Calculated properties

DFT-r2SCAN gives CrMn3 (P-4m2) a states at the Fermi level per eV per atom of its element (Cr 3d) of 0.39 and a states at the Fermi level per eV per atom of its element (Mn 3d) of 0.34.